{"compound": "VCdInBr6", "space_group": "P312", "method": "r2SCAN", "electronic DOS in a window of about ±0.2 eV centered on the Fermi energy [states/eV per atom]": 0.458, "DOS spin polarization near EF [%]": 58.49, "highest spin magnetic moment among all atomic sites [Bohr magnetons]": 2.359}
{"compound": "RhAl2", "space_group": "Pmmm", "method": "HSE12s", "electronic DOS in a window of about ±0.2 eV centered on the Fermi energy [states/eV per atom]": 0.268}
{"compound": "Rh2Ta", "space_group": "Cmmm", "system": "+1.6% equibiaxial strain in (001), other strain components zero", "method": "HSE06", "electronic DOS in a window of about ±0.2 eV centered on the Fermi energy [states/eV per atom]": 0.316, "strain energy [meV/atom]": 14.07, "mean in-plane stress (negative in compression) [GPa]": 9.176}
{"compound": "Zn3Au", "space_group": "Pm-3m", "method": "HSE06", "electronic DOS in a window of about ±0.2 eV centered on the Fermi energy [states/eV per atom]": 0.211, "average Fermi velocity [10⁵ m/s]": 15.02}
{"compound": "Os3As2", "space_group": "P-3m1", "system": "[0001]–[11-20] shear strain: +1.5%", "method": "HSE06", "electronic DOS in a window of about ±0.2 eV centered on the Fermi energy [states/eV per atom]": 0.464, "strain energy [meV/atom]": 1.039, "shear stress τ [GPa]": 1.666}
{"compound": "ordered Ta2.5Nb0.5C2", "space_group": "P4/m", "system": "external pressure of 3 GPa", "method": "LDA+SOC", "electronic DOS in a window of about ±0.2 eV centered on the Fermi energy [states/eV per atom]": 0.413}
{"compound": "B4AlSb3As2", "space_group": "Imm2", "system": "[001] axis strained uniaxially by +2.25%", "method": "r²SCAN+rVV10", "electronic DOS in a window of about ±0.2 eV centered on the Fermi energy [states/eV per atom]": 0.066}
{"compound": "CoAl7", "space_group": "P2/m", "method": "optB88-vdW", "electronic DOS in a window of about ±0.2 eV centered on the Fermi energy [states/eV per atom]": 0.448}
{"compound": "AlAuNiZr", "space_group": "P-6m2", "method": "HSE06", "electronic DOS in a window of about ±0.2 eV centered on the Fermi energy [states/eV per atom]": 0.401}
{"compound": "NbWCr2", "space_group": "Fm-3m", "system": "on the lattice of VWCr2", "method": "r2SCAN", "electronic DOS in a window of about ±0.2 eV centered on the Fermi energy [states/eV per atom]": 0.591, "average Fermi velocity [10⁵ m/s]": 5.546, "highest spin magnetic moment among all atomic sites [Bohr magnetons]": 0.038}
{"compound": "RhRu2YB2", "space_group": "Cmmm", "method": "PBEsol", "electronic DOS in a window of about ±0.2 eV centered on the Fermi energy [states/eV per atom]": 0.542, "shear modulus (VRH average) [GPa]": 118.5, "modulus of elasticity (Hill average) [GPa]": 304.8, "ħω_p (directional average) [eV]": 4.299, "ρ0λ averaged over transport directions [10⁻¹⁶ Ω m²]": 11.65, "Voigt-Reuss-Hill Poisson ratio ν_VRH": 0.286}
{"compound": "Cu2La2Mg2Si3Ge", "space_group": "C2", "method": "r2SCAN", "electronic DOS in a window of about ±0.2 eV centered on the Fermi energy [states/eV per atom]": 0.349}
{"compound": "ordered BaZn0.5Cd0.5", "space_group": "P4/mmm", "system": "cell parameters taken from Ba2ZnIn", "method": "mBEEF", "electronic DOS in a window of about ±0.2 eV centered on the Fermi energy [states/eV per atom]": 0.785, "average Fermi velocity [10⁵ m/s]": 5.202}
{"compound": "Ru3NbSi2", "space_group": "P4/mmm", "method": "r2SCAN", "electronic DOS in a window of about ±0.2 eV centered on the Fermi energy [states/eV per atom]": 0.514, "ħω_p (directional average) [eV]": 5.857, "free-carrier plasma energy in the ab plane [eV]": 6.790, "c-axis Drude plasma frequency [eV]": 3.274, "ρ0λ averaged over transport directions [10⁻¹⁶ Ω m²]": 9.122, "basal-plane resistivity scaling figure of merit (ρ0λ) [10⁻¹⁶ Ω m²]": 6.715}
{"compound": "CdHf2C", "space_group": "R-3m", "method": "HSE06", "electronic DOS in a window of about ±0.2 eV centered on the Fermi energy [states/eV per atom]": 0.362}
{"compound": "GeSnS3Te", "space_group": "P3m1", "method": "LDA", "electronic DOS in a window of about ±0.2 eV centered on the Fermi energy [states/eV per atom]": 0.360}
{"compound": "Cu5YAs", "space_group": "P4/mmm", "method": "PBEsol", "electronic DOS in a window of about ±0.2 eV centered on the Fermi energy [states/eV per atom]": 0.425}
{"compound": "ZnRh4Ge2", "space_group": "P4/mmm", "method": "r²SCAN+SOC", "electronic DOS in a window of about ±0.2 eV centered on the Fermi energy [states/eV per atom]": 0.313}
{"compound": "InTi2C MAX phase", "system": "(10-10) in-plane biaxial strain of +1.2%", "method": "LDA", "electronic DOS in a window of about ±0.2 eV centered on the Fermi energy [states/eV per atom]": 0.322}
{"compound": "AuSn2In", "space_group": "P4/mmm", "method": "PBEsol", "electronic DOS in a window of about ±0.2 eV centered on the Fermi energy [states/eV per atom]": 0.388, "average Fermi velocity [10⁵ m/s]": 11.81, "shear modulus (VRH average) [GPa]": 7.06, "modulus of elasticity (Hill average) [GPa]": 20.49, "stiffness matrix element C11 [GPa]": 75.49, "stiffness matrix element C12 [GPa]": 67.19}
{"compound": "Heusler Co2MnGa", "space_group": "Fm-3m", "system": "+4.5% uniaxial strain along [111], other dimensions held", "experimental value": "unstrained Co2MnGa (L21, Fm-3m): ordered moment = 3 μB (for Mn)", "method": "LDA", "electronic DOS in a window of about ±0.2 eV centered on the Fermi energy [states/eV per atom]": 0.570, "average Fermi velocity [10⁵ m/s]": 1.806, "DOS spin polarization near EF [%]": 80.67, "highest spin magnetic moment among all atomic sites [Bohr magnetons]": 2.570, "strain energy [meV/atom]": 27.05, "uniaxial stress (tension positive) [GPa]": 16.85}
{"compound": "FeRh3Al2", "space_group": "P4/mmm", "system": "+3% uniaxial strain along [100], other dimensions held", "method": "r2SCAN", "electronic DOS in a window of about ±0.2 eV centered on the Fermi energy [states/eV per atom]": 0.392, "DOS spin polarization near EF [%]": -42.87, "highest spin magnetic moment among all atomic sites [Bohr magnetons]": 3.474, "strain energy [meV/atom]": 11.11, "uniaxial stress (tension positive) [GPa]": 8.166}
{"compound": "WNi6Zn", "space_group": "P4/mmm", "system": "+2% biaxial strain in the (001) plane, other dimensions held", "method": "HSE06", "electronic DOS in a window of about ±0.2 eV centered on the Fermi energy [states/eV per atom]": 0.213, "strain energy [meV/atom]": 12.94, "mean in-plane stress (negative in compression) [GPa]": 8.739}
{"compound": "Mo3PtGeSi3", "space_group": "P4mm", "method": "AM05", "electronic DOS in a window of about ±0.2 eV centered on the Fermi energy [states/eV per atom]": 0.723}